{"formula": "SrCoCu4", "sg": "P-6m2", "xc": "GAM", "density of states within about 0.2 eV of the Fermi energy [states/eV per atom]": 0.993, "spin polarisation in the vicinity of the Fermi level [%]": -68.25, "highest spin magnetic moment among all atomic sites [μB]": 1.591}
{"formula": "D022 NbAl₃", "case": "sheared by +1.5% between the [100] and [001] axes", "xc": "MGGAC", "density of states within about 0.2 eV of the Fermi energy [states/eV per atom]": 0.148}
{"formula": "Cu₆Ga₂BiSb", "sg": "P6̄m2, no. 187", "xc": "DFT (LDA)", "remark": "doubtful", "density of states within about 0.2 eV of the Fermi energy [states/eV per atom]": 0.403}
{"formula": "La₄PdAg₃", "sg": "Pmm2, no. 25", "case": "under biaxial strain of +1.5% in the (001) plane", "xc": "vdW-DF2", "density of states within about 0.2 eV of the Fermi energy [states/eV per atom]": 1.062}
{"formula": "Ni₃AgSn₂Sb", "sg": "Cm, no. 8", "case": "under biaxial strain of +1.5% in the (100) plane", "xc": "r²SCAN+rVV10", "density of states within about 0.2 eV of the Fermi energy [states/eV per atom]": 0.416, "total energy per atom referenced to zero strain [meV per atom]": 3.740, "avg. in-plane stress (+ = tension) [GPa]": 2.318}
{"formula": "V₃PdCu", "sg": "I4mm, no. 107", "case": "under biaxial strain of +1.5% in the (001) plane", "xc": "MS1", "density of states within about 0.2 eV of the Fermi energy [states/eV per atom]": 0.791}
{"formula": "TiNb2In", "sg": "P42/mmc", "xc": "DFT-PBEsol", "density of states within about 0.2 eV of the Fermi energy [states/eV per atom]": 1.410}
{"formula": "Rh₃Zn₂Sb", "sg": "P3̄m1, no. 164", "case": "uniaxially strained by -2.4% along [112̄0], zero transverse strain", "xc": "DFT (LDA)", "density of states within about 0.2 eV of the Fermi energy [states/eV per atom]": 0.536, "uniaxial stress σ (positive in tension) [GPa]": -7.826}